DFT results

Yb$_2$Cl$_3$ (No. 12) / r2SCAN+rVV10 / net magnetic moment: 0.00 μB per atom
La$_2$FeCoSi$_2$ (No. 115) / r2SCAN+SOC / orbital moments (spins along c, Fe): 0.032 μB / orbital moments (spins along c, Co): 0.048 μB / orbital moments (spins along a, Fe): 0.045 μB / orbital moments (spins along a, Co): 0.044 μB
BiHfIrO$_6$ (No. 163) / r2SCAN meta-GGA / field gradient Vzz (Hf): 11.5 ×10²¹ V/m²
Mg$_5$AuIn (No. 123) / r2SCAN meta-GGA / field gradient Vzz (Au): 6.12 ×10²¹ V/m² / field gradient's asymmetry (Au): 0.00 / quadrupole coupling size (Au): 81.0 MHz / highest NQR line (Au): 40.5 MHz
Fe2PdPt8 (C2/m) / r2SCAN+SOC / magnetic anisotropy constant: 1.21 MJ/m³ / magnetic anisotropy energy: 0.62 meV per magnetic atom / magnetic anisotropy field: 4.5 T / magnetic hardness parameter: 1.81 / bound on the energy product: 92 kJ/m³
Na$_2$MgPaTe$_4$ (No. 10) / r2SCAN+rVV10 / computed least direct gap: 0.74 eV
Bi$_3$InS$_6$ (No. 160), n-type conduction / r2SCAN+SOC (remark: The undoped crystal's own electrons and holes change the coefficient by 10 μV/K or more up to 10¹⁹ per cm³ at 900 K, and the second set's often at heavier doping and lower temperature too. Those values hang on the gap, and on giving electrons and holes the same relaxation time. r2SCAN usually makes a gap too narrow. HSE06 gives these bands a gap of 0.81 eV) / highest power factor over relaxation time (300 K): 2.8 ×10¹⁰ W/(m K² s) / highest power factor over relaxation time (600 K): 5.5 ×10¹⁰ W/(m K² s) / highest power factor over relaxation time (900 K): 9.0 ×10¹⁰ W/(m K² s)
pyrochlore La$_2$Hf$_2$O$_7$, hafnium antisite on the lanthanum site (HfLa) / r2SCAN with HSE06 band edges / zero phonon line (hole capture at charge -2): 4.70 eV / relaxation energy (hole capture at charge -2): 1.23 eV / mean phonon energy (hole capture at charge -2): 45 meV / classical barrier to nonradiative capture (hole capture at charge -2): 2.45 eV / emission peak if radiative (hole capture at charge -2): 3.47 eV / emission width at 300 K (hole capture at charge -2): 0.66 eV
CaAsI (No. 11) / r2SCAN+rVV10 / field gradient's asymmetry (Ca): 0.37
Ca$_{11}$Si$_4$O$_{18}$S (No. 139), hole-type charge carriers / HSE06+SOC (remark: The holes are so heavy that they may hop rather than move in bands, which the calculation assumes) / Seebeck coefficient at 600 K (doping 1e+18 per cm³): 791 μV/K / Seebeck coefficient at 600 K (doping 1e+19 per cm³): 593 μV/K / Seebeck coefficient at 600 K (doping 1e+20 per cm³): 394 μV/K / Seebeck coefficient at 600 K (doping 1e+21 per cm³): 192 μV/K
RbAuPo (No. 51) / r2SCAN shifted to the HSE06 gap+SOC / direct absorption at 589 nm: 33 per μm
Ir3AuZn4 (I4/mmm) / r2SCAN meta-GGA / field gradient Vzz (Au): -0.10 ×10²¹ V/m² / field gradient's asymmetry (Au): 0.00 / quadrupole coupling size (Au): 1.28 MHz / highest NQR line (Au): 0.641 MHz